First-principles data

Ti2SrO5 (space group Cmcm, orthorhombic)
functional: r²SCAN+U
crystallographic density Dx: 4.46 g/cm3
energy relative to competing phases: 63 meV atom⁻¹